Within PBE, a neutral vacancy on the manganese sublattice (V_Mn) in Rb2MnS2 [#72] (30-site supercell) (remark: not the ground state) is found to have a M_tot per cell of 23 μ_B and a maximum atom-resolved spin moment of 3.952 μ_B.
The (110) face of LaOBiTe2 [#129] (8.5 Å thin film) was studied in r²SCAN+D4, where its CBM depth below vacuum equals 3.95 eV.
Within PBE, the (0001) surface of InCu3O2 [R-3m] (6.5 Å film) is found to have a CBM depth below vacuum of 3.82 eV.
The (110) face of cubic indium mononitride (3.6 Å thin film) was studied in WC, where its CBM depth below vacuum equals 4.37 eV. In the lab, InN (P63mc) shows an electron affinity of 5.8 eV.
A neutral vacancy on the germanium sublattice (V_Ge) (site 2 of 7) in SnGe7Si4 [#156] (supercell size: 36 atoms, reference: pure elements) was studied in LDA (remark: doubtful: it includes the strain energy of another functional's geometry), where its defect formation enthalpy ΔH_f equals 1.40 eV.
Within PBEsol, neutral cobalt on the palladium site (Co_Pd) in Co2Pd [#71] (27-site supercell) is found to have a mean radial shift ⟨Δr⟩ of the defect's first neighbours (negative if inward) of -0.059 Å and a maximum host-atom displacement of 0.091 Å.
Within PBEsol, beta-cobalt monoaluminide is found to have a mean density of states in a window of roughly ±0.4 eV centred on E_F of 0.423 states/eV per atom, a polycrystalline shear modulus in the Voigt-Reuss-Hill approximation of 124.2 GPa, a VRH Young's modulus of 307.0 GPa, an elastic stiffness coefficient c11 of 316.2 GPa, an elastic stiffness coefficient c12 of 133.1 GPa and an elastic stiffness coefficient c44 of 152.3 GPa. Measurements on it find a Young's modulus of 300 GPa.
The (11-20) face of HfSiC2 [#160] (8.2 Å thin film) was studied in PBEsol, where its average distance from each atom to its closest neighbor equals 1.928 Å, its film thickness t from the outermost nuclear positions equals 6.902 Å and its separation of the closest pair of atoms equals 1.809 Å.
Within PBEsol, a neutral vacancy on the silicon sublattice (V_Si) (next to 1 Ge, 1 Mo, 4 Si and 4 W) in W2MoGeSi5 [#8] (supercell size: 27 atoms, reference: pure elements) (remark: doubtful: it includes the strain energy of another functional's geometry) is found to have a defect formation enthalpy ΔH_f of 3.02 eV.
Within PET-OMat-S (machine-learned potential), Co2Ni3 [#71] is found to have a formation enthalpy of 0.00 eV atom⁻¹.
Within r2SCAN, C substituting for N (site 4 of 4) in α-Si3N4 [P31c] (1 in 16) (remark: doubtful: it includes the strain energy of another functional's geometry) is found to have a ΔE_sub of 3.87 eV.
Within HSE06, a neutral vacancy on the bismuth sublattice (V_Bi) (site 2 of 2) in CoBi2SnO6 [#146] (30-site supercell) (remark: doubtful: the run may have ended in a false, metastable or unconverged electronic or spin state) is found to have a calculated largest eigenvalue gap in the neighborhood of the Fermi level of 1.267 eV, a calculated HOMO-LUMO gap of 1.267 eV, a M_tot per cell of 8 μ_B and a maximum atom-resolved spin moment of 3.382 μ_B.